Computed values

Task: estimate the PET-OMat-S (machine-learned potential) result for ordered Ga0.5Al0.5As0.5Sb0.5 in P3m1, No. 156.
Answer: heat of formation -0.3 eV per atom

Q: What does DFT-PBE give for AgBr3Cl3InRb2 in Fmm2, No. 42 (remark: doubtful: it includes the strain energy of another functional's geometry)?
A: The heat of formation is -1.3 eV per atom.

Q: What does PBE+D3 give for Ba2CdO6Sr3 in Pmm2, No. 25?
A: The heat of formation is -2.6 eV per atom.

Task: estimate the DFT-PBEsol result for AuCu2Sn in Cmcm, No. 63.
Answer: heat of formation 0.0 eV per atom

Q: What does MACE-MPA-0 (machine-learned potential) give for Bi2SSeTe in R3m, No. 160 (remark: doubtful: it includes the strain energy of another functional's geometry)?
A: The heat of formation is -0.3 eV per atom.

Q: What does SevenNet-0 (machine-learned potential) give for hexagonal H3LaO3?
A: The heat of formation is -2.0 eV per atom.
Experimentally, it has a formation enthalpy of -345 kcal/mol.

Task: estimate the DFT-PBEsol result for WPb2 in P6222 (remark: doubtful: it includes the strain energy of another functional's geometry).
Answer: heat of formation 1.1 eV per atom

Q: What does DFT-PBEsol give for BiNaSSe in R3m, No. 160?
A: The heat of formation is -0.7 eV per atom.

Q: What does DFT (LDA) give for Au2Cu7Zn3 in P321, No. 150?
A: The heat of formation is 0.0 eV per atom.

Q: What does DFT-PBE give for rocksalt SnTe in Fm-3m, No. 225 (remark: doubtful: it includes the strain energy of another functional's geometry)?
A: The heat of formation is -0.3 eV per atom.
In experiments on SnTe (Fm-3m), the formation enthalpy is -61.1 kJ/mol (cubic).

Task: estimate the PBE+D3 result for an ultrathin sheet of CuO2Sn in P4mm, No. 99 (1 monolayer) (remark: doubtful: it includes the strain energy of another functional's geometry).
Answer: heat of formation -0.8 eV per atom

Q: What does DFT (LDA) give for MoNiPt in Imm2, No. 44 (remark: doubtful: it includes the strain energy of another functional's geometry)?
A: The heat of formation is -0.3 eV per atom.

Task: estimate the DFT-PBEsol result for ClH3K2Na2 in I4/mmm, No. 139.
Answer: heat of formation -0.6 eV per atom

Q: What does rev-vdW-DF2 give for an ultrathin sheet of trigonal I3Sb (1 monolayer)?
A: The heat of formation is -0.6 eV per atom.

Q: What does SevenNet-0 (machine-learned potential) give for C15 HfNi2?
A: The heat of formation is -0.5 eV per atom.

Q: What does DFT-PBE give for an ultrathin sheet of HfSe4Sn in P2/m, No. 10 (1 monolayer) (remark: doubtful: it includes the strain energy of another functional's geometry)?
A: The heat of formation is -0.8 eV per atom.

Task: estimate the DFT-PBE result for Mg5O7Zn2 in R-3m, No. 166 (remark: doubtful: it includes the strain energy of another functional's geometry).
Answer: heat of formation -2.2 eV per atom

Task: estimate the MACE-MPA-0 (machine-learned potential) result for Pt3Th in P6_3/mmc, No. 194.
Answer: heat of formation -1.1 eV per atom

Q: What does PBE+D3(BJ) give for alpha-quartz GeO2 in P3221 (remark: doubtful: it includes the strain energy of another functional's geometry)?
A: The heat of formation is -1.4 eV per atom.
As measured, GeO2 (P3221) has a formation enthalpy of -537.6 kJ/mol (hexagonal).

Task: estimate the MACE-MPA-0 (machine-learned potential) result for TaNb3O10 in P1.
Answer: heat of formation -2.8 eV per atom

Task: estimate the DFT-PBEsol result for HfTi2VO8 in P-1.
Answer: heat of formation -3.0 eV per atom

Task: estimate the DFT-PBE result for an ultrathin sheet of ordered GaTe0.5Se0.5 in R3m, No. 160 (1 monolayer) (remark: doubtful: it includes the strain energy of another functional's geometry).
Answer: heat of formation -0.5 eV per atom

Task: estimate the DFT-PBEsol result for α-CsSnI3 in Pm-3m.
Answer: heat of formation -1.1 eV per atom

Q: What does DFT (LDA) give for ordered RuGe0.5Si0.5 in P2_1, No. 4 (remark: doubtful: it includes the strain energy of another functional's geometry)?
A: The heat of formation is -0.5 eV per atom.

Q: What does vdW-DF-C09 give for an ultrathin sheet of 1T-CoTe2 (1 monolayer)?
A: The heat of formation is 0.1 eV per atom.

Q: What does PBE+D3 give for ordered Cd0.5Zn0.5Br2 in C2/m, No. 12 (remark: doubtful: it includes the strain energy of another functional's geometry)?
A: The heat of formation is -1.1 eV per atom.

Q: What does DFT-PBEsol give for K6NbSbSe8 in R3, No. 146?
A: The heat of formation is -1.0 eV per atom.

Task: estimate the PBE+D3(BJ) result for NbSnS4 in P-3m1.
Answer: heat of formation -0.8 eV per atom

Q: What does PET-MAD-S 1.6 (machine-learned potential) give for Al3Ga2InN6 in Pm, No. 6?
A: The heat of formation is -1.0 eV per atom.

Task: estimate the DFT-PBE result for Pb3Si2GeCl18 in R32 (remark: doubtful: it includes the strain energy of another functional's geometry).
Answer: heat of formation -1.0 eV per atom

Task: estimate the PET-MAD-S 1.6 (machine-learned potential) result for ordered In0.5Al0.125Ga0.375As0.5Sb0.5 in R3m, No. 160.
Answer: heat of formation -0.3 eV per atom

Q: What does PET-OMat-S (machine-learned potential) give for Al3As6GaIn2 in Cm, No. 8?
A: The heat of formation is -0.4 eV per atom.